1. RhSi (P213), free-standing 0.81 nm thick (111) film, 12 atomic layers, unlike faces with the top one Rh-terminated and cut 0.81 Å above the next Si layer, 300 K, current along [1-21]: PBEsol on rescaled r2SCAN geometries (remark: not checked against measurements; very sensitive to the Fermi level) ballistic conductance per width (Fermi level shifted by -0.2 eV) 2.76 G₀/nm, ballistic conductance per width (Fermi level shifted by -0.1 eV) 3.81 G₀/nm, ballistic conductance per width (Fermi level shifted by +0.1 eV) 1.13 G₀/nm, ballistic conductance per width (Fermi level shifted by +0.2 eV) 0.110 G₀/nm
2. Ag (Fm-3m), free-standing 0.47 nm thick (111) film, 2 atomic layers, 300 K, current along [10-1]: PBEsol on rescaled r2SCAN geometries (remark: not checked against measurements) ballistic conductance per width 6.05 G₀/nm, ballistic conductance per cross-sectional area 1.00 ×10¹⁵ S/m², ratio to the bulk's ballistic conductance per area 1.08, ratio to the bulk's conductivity (at the same constant relaxation time) 1.05
3. Pt (Fm-3m), free-standing 4.98 nm thick (111) film, 22 atomic layers, 300 K, current along [10-1]: GGA-PBEsol (remark: not checked against measurements) ballistic conductance per width (Fermi level shifted by -0.2 eV) 123 G₀/nm, ballistic conductance per width (Fermi level shifted by -0.1 eV) 125 G₀/nm, ballistic conductance per width (Fermi level shifted by +0.1 eV) 102 G₀/nm, ballistic conductance per width (Fermi level shifted by +0.2 eV) 85.9 G₀/nm
4. PtAl (P2₁3, #198), freestanding 1.13-nm-thick (111)-oriented thin film, asymmetric slab of 16 atomic layers, Pt-terminated top surface cut 0.87 Å above the next Al layer, T = 300 K, transport along [12̄1]: RPBE on rescaled r2SCAN geometries (remark: not checked against measurements) ballistic conductance per width 3.37 G₀/nm, ballistic conductance per cross-sectional area 0.229 ×10¹⁵ S/m², ratio to the bulk's ballistic conductance per area 0.989, ratio to the bulk's conductivity (at the same constant relaxation time) 0.545
5. Mo₃Al (Pm3̄n, #223), freestanding 0.93-nm-thick (100)-oriented thin film, thickness: 7 atomic layers, termination: Al/Mo on each face, T = 300 K, J ∥ more conductive in-plane <100> axis: r²SCAN (remark: not checked against measurements) ballistic conductance per width 7.70 G₀/nm, ballistic conductance per cross-sectional area 0.643 ×10¹⁵ S/m², ratio to the bulk's ballistic conductance per area 1.12, ratio to the bulk's conductivity (at the same constant relaxation time) 0.964
6. NiSi₂ (nickel disilicide) (Fm3̄m, #225), freestanding 1.24-nm-thick (111)-oriented thin film, 12 atomic layers, Si termination top and bottom, bulk-truncated d_12(Si–Ni) = 0.78 Å, ordered F adatoms (8 nm⁻²) on the top face only, 300 K, I ∥ [12̄1]: r²SCAN (remark: not checked against measurements) ballistic conductance per width 7.09 G₀/nm, ballistic conductance per cross-sectional area 0.442 ×10¹⁵ S/m², ratio to the bulk's ballistic conductance per area 0.773, ratio to the bulk's conductivity (at the same constant relaxation time) 0.740, ratio to the clean film's ballistic conductance (along the same crystal direction) 0.902
7. Ta (tantalum) (Im3̄m, #229), freestanding 0.47-nm-thick (110)-oriented thin film, 2 ML, T = 300 K, I ∥ [001]: PBEsol + non-self-consistent spin-orbit coupling on rescaled r2SCAN geometries (remark: not checked against measurements) ballistic conductance per width 13.2 G₀/nm, ballistic conductance per cross-sectional area 2.21 ×10¹⁵ S/m², ratio to the bulk's ballistic conductance per area 1.18, ratio to the bulk's conductivity (at the same constant relaxation time) 1.17
8. Cu (copper) (Fm3̄m, #225), freestanding 0.54-nm-thick (100)-oriented thin film, 3 ML, T = 300 K, I ∥ [001]: r²SCAN (remark: not checked against measurements) ballistic conductance per width (Fermi level shifted by -0.2 eV) 8.27 G₀/nm, ballistic conductance per width (Fermi level shifted by -0.1 eV) 8.19 G₀/nm, ballistic conductance per width (Fermi level shifted by +0.1 eV) 8.38 G₀/nm, ballistic conductance per width (Fermi level shifted by +0.2 eV) 8.44 G₀/nm
9. NiSi (nickel monosilicide) (Pnma, #62), freestanding 1.84-nm-thick (010)-oriented thin film, 11 layers of atoms, upper face decorated with ordered oxygen adatoms (3.5 nm⁻²), J ∥ [100], T = 300 K: r²SCAN (remark: not checked against measurements) ballistic conductance per width 11.3 G₀/nm, ballistic conductance per cross-sectional area 0.476 ×10¹⁵ S/m², ratio to the bulk's ballistic conductance per area 0.736, ratio to the bulk's conductivity (at the same constant relaxation time) 0.540, ratio to the clean film's ballistic conductance (along the same crystal direction) 0.780
10. RuAl (Pm-3m), free-standing 1.9 nm thick (110) film, 9 atomic layers, 300 K, current along [001]: PBEsol + non-self-consistent spin-orbit coupling on rescaled r2SCAN geometries (remark: not checked against measurements; functionals differ widely on its moments) ballistic conductance per width 29.1 G₀/nm, ballistic conductance per cross-sectional area 1.19 ×10¹⁵ S/m², ratio to the bulk's ballistic conductance per area 0.943, ratio to the bulk's conductivity (at the same constant relaxation time) 0.719
11. Os (osmium) (P6₃/mmc, #194), freestanding 1.51-nm-thick (0001)-oriented thin film, 7 ML, T = 300 K, I ∥ [11̄00]: PBEsol on rescaled r2SCAN geometries (remark: not checked against measurements) ballistic conductance per width (Fermi level shifted by -0.2 eV) 25.5 G₀/nm, ballistic conductance per width (Fermi level shifted by -0.1 eV) 25.5 G₀/nm, ballistic conductance per width (Fermi level shifted by +0.1 eV) 27.2 G₀/nm, ballistic conductance per width (Fermi level shifted by +0.2 eV) 26.8 G₀/nm
12. CoSi₂ (cobalt disilicide) (Fm3̄m, #225), freestanding 1.84-nm-thick (111)-oriented thin film, 18 atomic layers, Si termination top and bottom, bulk-truncated d_12(Si–Co) = 0.77 Å, ordered F adatoms (8.2 nm⁻²) on the top face only, 300 K, I ∥ [101̄]: PBEsol on rescaled r2SCAN geometries (remark: not checked against measurements; partly reconstructed from the ideal cut) ballistic conductance per width 17.1 G₀/nm, ballistic conductance per cross-sectional area 0.720 ×10¹⁵ S/m², ratio to the bulk's ballistic conductance per area 0.896, ratio to the bulk's conductivity (at the same constant relaxation time) 0.759, ratio to the clean film's ballistic conductance (along the same crystal direction) 0.887
13. WSi₂ (tungsten disilicide) (I4/mmm, #139), freestanding 0.68-nm-thick (110)-oriented thin film, 3 layers of atoms, upper face decorated with ordered hydrogen adatoms (5.6 nm⁻²), J ∥ [11̄1̄], T = 300 K: RPBE on rescaled r2SCAN geometries (remark: not checked against measurements) ballistic conductance per width 5.80 G₀/nm, ballistic conductance per cross-sectional area 0.653 ×10¹⁵ S/m², ratio to the bulk's ballistic conductance per area 4.10, ratio to the bulk's conductivity (at the same constant relaxation time) 1.81, ratio to the clean film's ballistic conductance (along the same crystal direction) 0.793
14. NiAl (nickel monoaluminide) (Pm3̄m, #221), freestanding 0.61-nm-thick (110)-oriented thin film, 3 ML, T = 300 K, I ∥ [001]: RPBE on rescaled r2SCAN geometries (remark: not checked against measurements) ballistic conductance per width 9.23 G₀/nm, ballistic conductance per cross-sectional area 1.16 ×10¹⁵ S/m², ratio to the bulk's ballistic conductance per area 1.20, ratio to the bulk's conductivity (at the same constant relaxation time) 0.948
15. Al₃Sc (scandium trialuminide) (Pm3̄m, #221), freestanding 3.07-nm-thick (111)-oriented thin film, 13 ML, T = 300 K, I ∥ [101̄]: PBEsol on rescaled r2SCAN geometries (remark: not checked against measurements) ballistic conductance per width (Fermi level shifted by -0.2 eV) 17.7 G₀/nm, ballistic conductance per width (Fermi level shifted by -0.1 eV) 15.6 G₀/nm, ballistic conductance per width (Fermi level shifted by +0.1 eV) 15.3 G₀/nm, ballistic conductance per width (Fermi level shifted by +0.2 eV) 15.6 G₀/nm
16. Co (cobalt) (Fm3̄m, #225), freestanding 0.69-nm-thick (100)-oriented thin film, 4 ML, T = 300 K, I ∥ [001]: GGA-PBEsol (remark: not checked against measurements; a lower magnetic state may have been missed) ballistic conductance per width (Fermi level shifted by -0.2 eV) 14.3 G₀/nm, ballistic conductance per width (Fermi level shifted by -0.1 eV) 13.6 G₀/nm, ballistic conductance per width (Fermi level shifted by +0.1 eV) 14.1 G₀/nm, ballistic conductance per width (Fermi level shifted by +0.2 eV) 14.5 G₀/nm